Simulation summary

According to PBE+U, F5MnPdRb (space group Imma) has a highest spin moment of any atom of 4.640 μ_B.

According to r²SCAN, BaSr2V6O15 (space group C2) has a highest spin moment of any atom of 0.970 μ_B.

At the PBE+U level, GaIMnSe2 (space group P2/m) shows a highest spin moment of any atom of 4.510 μ_B.

At the r²SCAN level, CsF6KMn2 (space group P4/mmm) shows a highest spin moment of any atom of 4.600 μ_B.